Calculated properties

compound, symmetry, case, method, remark, surface energy [J/m²], lab value
Co6MoSi6, #191, "(10-11) surface, 3.7 Å thick film", PBE, -, 1.97, -
Mn3Ge, #221, "(111) surface, 4.1 Å thick film", PBEsol, -, 1.95, -
B2 MgSc, #221, "(110) surface, 7.6 Å thick film", r²SCAN+rVV10, -, 1.28, -
PdCo2, #194, "(10-10) surface, 10.9 Å thick film", MEAM (force field), -, 1.99, -
PdAu2, I4/mmm, "(001) surface, 11.8 Å film", EAM (force field), -, 1.11, -
GaSb (gallium antimonide), -, "(110) surface, 11.0 Å thick film", r²SCAN+D4, -, 0.68, -
ordered Mg0.25Zn0.75O, #8, "(010) surface, 6.5 Å thick film", PBEsol, -, 1.14, -
ecandrewsite (zinc metatitanate), -, "(11-20) surface, 7.6 Å thick film", SevenNet-0 (machine-learned potential), -, 0.86, -
LaAgAl3, #107, "(100) surface, 13.1 Å thick film", r²SCAN+SOC, doubtful: it includes the strain energy of another functional's geometry, 1.21, -
ordered Mg0.5Zn0.5Se, #160, "(11-20) surface, 8.1 Å thick film", LDA, -, 0.52, -
Pd, Fm-3m, "(111) surface, 8.9 Å film", revPBE, doubtful: it includes the strain energy of another functional's geometry, 1.23, "Pd (fcc, Fm-3m): mean surface energy 2.1 J/m²"
Mg5ZnO6, #12, "(100) surface, 12.7 Å thick film", PBEsol, -, 1.00, -